DFT results

crystal, space group, system, functional, remark, highest phonon wavenumber at q = 0 (without LO–TO splitting) [cm⁻¹], experiment
NiZnGe, Pmmm, -, DFT-PBEsol, without LO-TO splitting, 280, -
rock-salt PbSe, Fm-3m, -2.4% biaxial strain in the (110) plane, DFT-PBEsol, without LO-TO splitting, 82, unstrained PbSe (Fm-3m): zone-centre TO phonon 43.6 cm⁻¹ (far-infrared reflection)
orthorhombic TiIrPtAu, "Pmmm, orthorhombic", -, DFT-PBEsol, without LO-TO splitting, 207, -
MgHgZn2Se4, P-4m2, -, DFT-HSE06, without LO-TO splitting, 317, -
tetragonal Ga2Al3N5, "I4/mmm, tetragonal", -, DFT-r2SCAN, without LO-TO splitting, 801, -
MgCdTe2, Pmn21, -, DFT-PBEsol, without LO-TO splitting, 253, -
cubic NiAlGe, "F-43m, cubic", uniaxially strained by +2.4% along [110], HSEsol, without LO-TO splitting, 304, -
rhombohedral AgTaCl6, "R-3, rhombohedral", -, DFT-HSE06, without LO-TO splitting, 381, -
orthorhombic TaSi2C3, "Imm2, orthorhombic", -, DFT-HSE06, without LO-TO splitting, 797, -
Ru4NiAu, P4/mmm, -, GAM, without LO-TO splitting, 252, -
Cd2GeSiN4, I-4, -, DFT-r2SCAN, without LO-TO splitting, 857, -
monoclinic ZrSSe, "P21/m, monoclinic", "biaxial ε_∥ = +1.5%, (100) plane", PET-OMAD-S+D3(BJ) (machine-learned potential), without LO-TO splitting, 318, -
Hf2CTe, R-3m, -, DFT-PBEsol, without LO-TO splitting, 553, -
cubic Pt3Al, -, "biaxial ε_∥ = -2.4%, (001) plane", DFT-r2SCAN, without LO-TO splitting, 235, -
rhombohedral PbB2SnO6, "R-3, rhombohedral", uniaxially strained by +2% along [0001], DFT-PBEsol, without LO-TO splitting, 1215, -
tetragonal PdPtAgGa, "I4/mmm, tetragonal", "biaxial ε_∥ = +1%, (001) plane", DFT-PBEsol, without LO-TO splitting, 226, -
orthorhombic CrPt2, "Immm, orthorhombic", -, DFT-HSE06, not the ground state; doubtful; without LO-TO splitting, 224, -
orthorhombic HfNb, "Cmmm, orthorhombic", -, DFT-PBEsol, without LO-TO splitting, 126, -
tetragonal W3Mo3Al2, "P-4m2, tetragonal", -, DFT-HSE06, without LO-TO splitting, 361, -
Ga3Al3TeSe2S3, P31m, -, rVV10, without LO-TO splitting, 398, -
GaB3As2BiSb, Cm, -, DFT-PBEsol, without LO-TO splitting, 625, -
orthorhombic CN2OS2, "P212121, orthorhombic", -, r2SCAN+D3(BJ), without LO-TO splitting, 2219, -
orthorhombic In3Ga3As2Bi4, "Pmm2, orthorhombic", -, PET-OMAD-S (machine-learned potential), without LO-TO splitting, 207, -
CdZn4Se2Te3, R3m, -, DFT-r2SCAN, without LO-TO splitting, 229, -